{"compound": "Co₂SrP₂", "space_group": "I4/mmm", "method": "r2SCAN", "density of states within about 0.2 eV of the Fermi level [states/eV per atom]": 0.505, "spin polarisation near the Fermi level [%]": 27.98, "largest spin moment on one atom [μB]": 0.523}
{"compound": "In₂Mn₃Re₃C₂", "space_group": "P4̄m2", "system": "-4.5% (001) biaxial strain", "method": "PBE", "remark": "not the ground state", "density of states within about 0.2 eV of the Fermi level [states/eV per atom]": 0.817, "spin polarisation near the Fermi level [%]": -0.38, "largest spin moment on one atom [μB]": 2.107}
{"compound": "ScTiLa₂O₆", "space_group": "P4/mmm", "method": "revPBE", "density of states within about 0.2 eV of the Fermi level [states/eV per atom]": 0.418}
{"compound": "AgLi₃", "space_group": "Fm3̄m", "method": "vdW-DF2", "density of states within about 0.2 eV of the Fermi level [states/eV per atom]": 0.374, "mean Fermi velocity [10⁵ m/s]": 7.577, "shear modulus (Hill average) [GPa]": 8.97, "Young's modulus (Hill average) [GPa]": 24.60, "elastic constant C11 [GPa]": 33.27, "elastic constant C12 [GPa]": 30.91}